Hf1 O4 Zr1 in P21, Ag_Zr, alloy with an ordered atomic arrangement by r2SCAN meta-GGA (remark: the spin is unsure) -> Ag local moment for q = -2 (PAW sphere) 0.47 μB